Ru(0001), with a quarter layer of O in hcp hollows (2×2), surface Ru atom (bonded to O and 9 Ru, and to Ni of the adsorbate; 1.1 Å below the adsorbate-free surface's top heavy atom; one of 3 alike) beside intact adsorbed NiCp2, coverage 0.99 per nm² by PBEsol ΔSCF on r2SCAN+rVV10 geometries (remark: its lab check passed, but had no case like this; partly dissociated, with a bond stretched by over 18%) → E$_{B}$(Ru 3d5/2) (E$_{F}$ = 0, calibrated to one experimental line) 280.09 eV, Ru 3d5/2 chemical shift referenced to the substrate's own Ru 3d5/2 line 0.10 eV